compound; space group; system; functional; result
PtI2Br; C2/c; under biaxial strain of +1% in the (001) plane; DFT-PBEsol; volume 31.2 Å³/atom
YPtAlGe; Cmcm; -3% biaxial strain in the (001) plane; PET-OMAD-S (machine-learned potential); volume 18.5 Å³/atom
C4H6N4O3S2; P-1; -; r²SCAN+D3(BJ); longest distance from O to its first shell of neighbours 1.436 Å
Zr3HfS6Se2; R-3m; -; MACE-MPA-0+D3(BJ) (machine-learned potential); bulk modulus 49 GPa